[LDA] Mg2 O3 Zn1 (Immm, no. 71): theoretical smallest valence-to-conduction band gap at the same k-point = 3.161 eV
[PBE] O2 Zr1 (P4₂/nmc, no. 137), neutral missing Zr atom, 48-atom simulation cell: net magnetic moment of the simulation cell (spin only) = 4 Bohr magnetons, maximum site-projected spin moment = 0.727 Bohr magnetons
[PBE] delafossite CuInO₂ (R3̄m, no. 166): theoretical smallest valence-to-conduction band gap at the same k-point = 0.642 eV
[LDA] ordered Zr₀.₅Ti₀.₅Si (Pmc2₁, no. 26), (010) surface plane, t_film = 5.1 Å: mean density of states in a window of roughly ±0.2 eV centred on E_F = 1.183 states/eV per atom
[r2SCAN] Hf1 S6 Zr2, freestanding sheet: E_vac − E_VBM = 6.67 eV
[rSCAN] tetragonal SrHfO₃: theoretical largest E_g near the Fermi energy = 4.703 eV, theoretical energy gap between occupied and unoccupied states = 4.703 eV [lab value: SrHfO3 (cubic perovskite, Pm-3m): band gap = 6.1 eV]
[WC] C1 Hf1 N1 W1 (P3m1, no. 156), neutral C antisite on the N site, 36-atom simulation cell: mean density of states in a window of roughly ±0.4 eV centred on E_F = 0.391 states/eV per atom
[PBE] As1 Cd2 Cl1 (P3m1, no. 156): volume = 31.0 Å³/atom
[PBEsol] Co1 Si2, film, in (110) orientation,, film thickness ~8 Å: work function φ = 5.04 eV
[HSEsol] ordered Sc₀.₅In₀.₅N, film, in (110) orientation,, roughly 9 Å in thickness, corresponding to a {100} face of the cubic parent: E_vac − E_VBM = 4.29 eV
[PBEsol] Ag1 Al3 Cu1 (P3m1, no. 156), (112̄0) surface plane, t_film = 6.3 Å (remark: doubtful): mean density of states in a window of roughly ±0.2 eV centred on E_F = 0.280 states/eV per atom
[PBE] chalcopyrite CuGaSe₂, (110) surface plane, t_film = 8.1 Å: mean nearest-neighbour distance = 2.389 Å, separation of the film's two opposite outermost atomic planes = 6.721 Å, minimum interatomic distance = 2.339 Å
[r2SCAN] luzonite-type In₀.₂₅Ga₀.₇₅As: theoretical electronic band gap = 0.56 eV [lab value: In0.25Ga0.75As (alloy, F-43m): band gap = 1.18 eV (film, strained on GaAs, optical measurement)]
[HSE06@PBE] ZnSiN2 (P3m1), (11-20) surface, 7.6 Å film: theoretical smallest valence-to-conduction band gap at the same k-point = 2.533 eV
[AM05] C2 Hf1 Nb1 (R3̄m, no. 166), Mo at the Nb position, 1 in every 7 substituted (remark: doubtful: it includes the strain energy of another functional's geometry): substitution energy E_sub = 1.19 eV
[HSE06@PBE] ordered Sn₀.₅Ge₀.₅Se (Pmc2₁, no. 26), freestanding sheet, 1 layer thick: theoretical electronic band gap = 1.48 eV
[PBE+D3(BJ)] ordered Mo₀.₂₅W₀.₇₅S₂ (Imm2, no. 44), neutral missing W atom (site 2 of 2), 24-atom simulation cell: mean radial displacement of the defect's first coordination shell (positive outward) = -0.010 Å, maximum host-atom displacement = 0.422 Å
[PBE] PdTiMoS6 (Cm), sheet, 2 layers: theoretical electronic band gap = 0.00 eV
[WC] Mg1 Na2 O4 Si1 (Pc, no. 7), neutral missing Na atom (site 2 of 2), 32-atom simulation cell: net magnetic moment of the simulation cell (spin only) = 1 Bohr magnetons, maximum site-projected spin moment = 0.144 Bohr magnetons
[r2SCAN] Ti4Si3Ge (P2/m), neutral Ti vacancy (site 1 of 2), 32-atom cell, from the pure elements: defect formation energy = 1.76 eV
[LDA] Ge1 Si1 W1 (P3₂12, no. 153), (0001) surface plane, t_film = 8.9 Å: theoretical electronic band gap = 0.00 eV
[PBE] RuNi2AgAl4 (R-3m), Si substituting for Al (next to 1 Ag, 6 Al, 4 Ni and 3 Ru), 6.25% Si: mean density of states in a window of roughly ±0.4 eV centred on E_F = 0.315 states/eV per atom
[PBE] Ba1 La2 O6 Zr1 (P2₁/c, no. 14) (remark: doubtful: it includes the strain energy of another functional's geometry): formation energy from the elements = -3.21 eV atom⁻¹
[PBE+D3(BJ)] Hf1 Se3 Sn1 Te1 (P3m1, no. 156): mean density of states in a window of roughly ±0.4 eV centred on E_F = 0.154 states/eV per atom, Voigt–Reuss–Hill shear modulus = 20.99 GPa, E_VRH = 52.26 GPa, elastic stiffness c11 = 97.72 GPa, elastic stiffness c12 = 24.63 GPa, elastic stiffness c13 = 13.40 GPa